Computed values

Task: estimate the LDA result for marcasite-type iron diphosphide.
Answer: m<sub>e</sub>* 1.14 m₀

Q: What does GGA-PBEsol give for a sheet of CaMg2Cl6?
A: The E<sub>vac</sub> − E<sub>VBM</sub> is 8.2 eV.

Q: What does GGA-PBE give for an atomically thin sheet of hafnium oxide (in-plane strain: +2.4%, biaxial)?
A: The lowest zone-center optical phonon frequency (negative if imaginary) is 226.7 1/cm.

Q: What does SevenNet-0 (machine-learned potential) give for GaBP<sub>2</sub> in P3m1, No. 156?
A: The lowest zone-center optical phonon frequency (negative if imaginary) is 139.0 1/cm.

Q: What does SevenNet-l3i5 (machine-learned potential) give for NiVAsO6 in Cc?
A: The lowest zone-center optical phonon frequency (negative if imaginary) is 60.07 1/cm.

Task: estimate the GGA-PBEsol result for LiCuO<sub>2</sub> in C2/m, No. 12 (external pressure of 10 GPa) (remark: without LO-TO splitting).
Answer: highest optical phonon frequency at Γ 662 1/cm

Task: estimate the r²SCAN result for HfTi<sub>2</sub>Nb<sub>3</sub>C<sub>5</sub>N in Cm, No. 8 (strained +6.75% in shear between [001] and [010]).
Answer: DOS within ~0.4 eV of E<sub>F</sub> 0.286 states/eV per atom, energy difference ΔE with respect to the unstrained lattice 34.87 meV/atom and shear stress 15.19 GPa

Task: estimate the r²SCAN+rVV10 result for Na<sub>2</sub>SbNbO<sub>6</sub> in R-3, No. 148.
Answer: direction-averaged hole mass m<sub>h</sub> (harmonic mean) 3.104 m₀

Q: What does GGA-PBE give for Ag5NiSn2 in Pm (+2.4% biaxial strain in the (100) plane)?
A: The DOS within ~0.4 eV of E<sub>F</sub> is 0.400 states/eV per atom.

Q: What does GGA-PBEsol give for CsCl-type rhodium aluminide?
A: The DOS within ~0.2 eV of E<sub>F</sub> is 0.269 states/eV per atom, the average Fermi velocity is 5.669 10⁵ m/s, the orientationally averaged unscreened plasma frequency is 4.917 eV and the ρ × λ (directional average) is 16.98 10⁻¹⁶ Ω m².

Task: estimate the MACE-MPA-0 (machine-learned potential) result for CsAlOS in Pmm2, No. 25.
Answer: formation energy per atom -1.5 eV per atom

Task: estimate the GGA-PBE result for Ba<sub>2</sub>BiSbS<sub>6</sub> in C2/m, No. 12 (+1.5% uniaxial strain parallel to [100]) (remark: doubtful).
Answer: DOS within ~0.2 eV of E<sub>F</sub> 0.140 states/eV per atom